DFT results

B19 TiPd, Co(Pd), 12.5% Co-doped | r²SCAN | DOS within ~0.4 eV of EF 1.032 states/eV per atom
Heusler NbRu₂Al, Co(Al), 1 out of 8 | r²SCAN | DOS within ~0.4 eV of EF 0.276 states/eV per atom | spin polarization around the Fermi energy 0.19 % | cell spin magnetic moment 2.704 μ_B | max. atomic spin moment ms 2.244 μ_B
cubic HfVCo₄ intermetallic (space group F4̄3m), Zr(Hf), 1 out of 4 | r²SCAN | DOS within ~0.4 eV of EF 1.013 states/eV per atom | spin polarization around the Fermi energy -22.82 % | max. atomic spin moment ms 1.672 μ_B
half-Heusler UNiSn | LDA | DOS within ~0.4 eV of EF 2.171 states/eV per atom | spin polarization around the Fermi energy 75.59 % | max. atomic spin moment ms 1.676 μ_B
L12-ordered Fe₃Pt, Ta(Fe), 1 out of 24 | PBEsol | DOS within ~0.4 eV of EF 1.212 states/eV per atom | spin polarization around the Fermi energy -24.50 % | cell spin magnetic moment 58.83 μ_B | max. atomic spin moment ms 2.584 μ_B
FeCoNiGa (space group I-4m2) | PBEsol | DOS within ~0.4 eV of EF 0.725 states/eV per atom | spin polarization around the Fermi energy -44.00 % | max. atomic spin moment ms 2.684 μ_B
tetragonal TiNbSi₂As₂ (space group P4mm), Nb(Ti)×, 24-atom supercell | PBEsol+SOC | DOS within ~0.4 eV of EF 0.280 states/eV per atom
monoclinic Ba₆Ag₅Ga intermetallic (space group C2/m), In(Ag) (site 3 of 3), 1 out of 10 | HSE06 | DOS within ~0.4 eV of EF 0.669 states/eV per atom
CrPt2Ni (space group I-4m2) | N12 | DOS within ~0.4 eV of EF 1.215 states/eV per atom | max. atomic spin moment ms 2.140 μ_B
ZrTiMoCu (space group F-43m), Mg substituting for Ti, 1 in 8 | HSE06 | DOS within ~0.4 eV of EF 0.559 states/eV per atom
WC-type MoC, Sn(Mo), 1 out of 18 | vdW-DF3-opt2 | DOS within ~0.4 eV of EF 0.300 states/eV per atom
MgCo6P4 (space group P-6m2), Te substituting for P (9-fold site), 1 in 12 | r2SCAN+SOC | DOS within ~0.4 eV of EF 0.588 states/eV per atom